At the optB88-vdW//rev-vdW-DF2 level, H adatom on Ru(0001) precovered with 12.6 Si atoms per nm² (lateral cell area: 1.59 nm²) (remark: the same calculation in rev-vdW-DF2 missed its lab check on clean surfaces; an adsorbed state may be short-lived; the layer has a lower arrangement that the search missed; the search may have missed a lower arrangement of the layer) shows a formation energy relative to H2(g) of -0.56 eV.